r²SCAN+rVV10 run on a-Nb₂₅.₁La₄.₈O₇₀.₁ (remark: a learned potential made the glass) finished: mean coordination of the cations = 5.933, mean bond length = 2.073 Å, formation energy = -2.998 eV/atom